Calculated properties

- KScSe2(11-20) surface [No. 160], 9.8 Å slab: HSE calculated smallest direct gap 2.438 eV
- PtS2 [No. 166], sheet, layer number N = 1: HSEsol calculated smallest direct gap 2.831 eV